Calculated properties

ZrCp(NMe2)3 adsorbed on bare bixbyite Y2O3(111), molecularly adsorbed at 0.52 per nm² by r²SCAN+rVV10 → length of the shortest adsorbate-to-surface N-Y bond 2.48 angstrom, length of the shortest adsorbate-to-surface Zr-O bond 2.05 angstrom, largest change in Zr-N bond length on adsorption 0.283 angstrom, largest change in C-N bond length on adsorption -0.022 angstrom, largest change in C-H bond length on adsorption 0.020 angstrom
cubic ordered Mg0.125Zn0.875Se [F-43m], Ca_Zn, ordered alloy, 4-fold Se-coordinated 4b site, mean host bond length 2.47 Å, pure-element chemical potentials by hybrid DFT (HSE06) (remark: not checked against measurements) → formation energy with the Fermi level at midgap -1.48 eV, most stable charge state with the Fermi level at midgap 0.00 e, defect formation energy of the 0 charge state for EF at the valence band edge -1.48 eV
a-InZnO (In:Zn = 1:3), In atom (bonded to 5 O; 3.70 Å from the defect) at an O vacancy with one H 3.5 Å away (charge -1; as H on metal; the missing O was bonded to 1 In and 3 Zn; the metals nearest to the vacant site are Zn at 1.5 Å, Zn at 2.0 Å, Zn at 2.1 Å, In at 2.1 Å and In at 3.5 Å) by LAK on r²SCAN geometries (remark: such values missed their lab check, which had only other elements; a learned potential made the glass; it may ionize in a larger cell; metals trap two of the electrons, and in HSE06 such forms are almost never as stable as charge +1) → C_Q(¹¹⁵In) -161 MHz
reaction in which Br2 in water oxidizes the gallium–nitrogen bond of the GaN model cluster GaCl2(H2O)-NH2, 1 M etchant, +3 explicit H2O, multi-step oxidation by LC-ωPBE-D3(BJ)/SMD//B3LYP-D4 (remark: this method missed its lab check; the vibrations don't confirm a saddle; includes the metal's uptake of water; the metal may hold too few waters) → Gibbs energy change from the separated reactants to transition state 2 (Br–Br bond scission) at 25 °C 54.0 kJ/mol, TS4 Gibbs energy ΔG referenced to the separate reactants at 25 °C (Ga–N bond rupture) 43.6 kJ/mol
the gas-phase oxidative addition Ir(Me-amd)(CO)2 + SiH2Cl2 → IrH(Me-amd)(SiHCl2)(CO)2, Me-amd: N,N'-dimethylacetamidinate by transition-state theory with Eckart tunneling on ωB97M-V//ωB97X-D3(BJ) (remark: this method missed its lab check on rates; may be far slower at low pressure) → decadic logarithm of the fraction of reactive collisions in the infinite-pressure limit at 100 °C -9.9, decadic logarithm of the fraction of reactive collisions in the infinite-pressure limit at 200 °C -9.1, decadic logarithm of the fraction of reactive collisions in the infinite-pressure limit at 300 °C -8.6, decadic logarithm of the fraction of reactive collisions in the infinite-pressure limit at 400 °C -8.2
fluorinated wurtzite ZnO(10-10), with 11.9 F per nm², ligand transfer F* + SiF3Cl → Cl* + SiF4, which hands Cl to a top Zn atom (originally bonded to 4 F and 1 O), 1.34 nm² cell by transition-state theory on HSE06-D3(BJ)//r²SCAN+rVV10 (remark: r2SCAN+rVV10 missed its lab check on barriers; a higher saddle may lie on the way; other bonds change too; the saddle covers only a later part of the step; the saddle may be that of another motion; the surface is metastable, as it has a lower form) → log10 of the reaction rate per free site (s⁻¹) from the gas at 1 Torr and 150 °C -0.3, log10 of the reaction rate per free site (s⁻¹) from the gas at 1 Torr and 250 °C -0.5, log10 of the reaction rate per free site (s⁻¹) from the gas at 1 Torr and 350 °C -0.6, lg(k/s⁻¹) at 150 °C, reactant state an intermediate 6.6, lg(k/s⁻¹) at 250 °C, reactant state an intermediate 7.9, lg(k/s⁻¹) at 350 °C, reactant state an intermediate 8.8
baddeleyite-type hafnium(IV) oxide, (La_Hf–C_O) defect complex, 4-fold Hf-coordinated O site, mean distance 2.20 Å, total magnetic moment 0 μB for q = -1 and 1 μB for q = -2, metastable configuration for q = -1 by hybrid DFT (HSE06) (remark: a lower electronic state was found; such energies were too low in their lab check) → vertical photoluminescence energy for electron capture at charge -1 2.19 eV, vertical optical transition energy for electron ionization at q = -2 3.90 eV
Si2Cl6(ads) → SiCl2SiCl3(ads) + Cl(ads) on iPr-amd-precovered (1.3 nm⁻²) Ni/Si-terminated NiSi(111), 1.54 nm² cell, iPr-amd: N,N'-diisopropylacetamidinate by optB88-vdW//rev-vdW-DF2 (remark: the same calculation in rev-vdW-DF2 missed its lab check on clean surfaces' barriers; the clean surface's cell may differ in width) → change in apparent activation energy relative to the clean surface, both measured from the gas phase -0.12 eV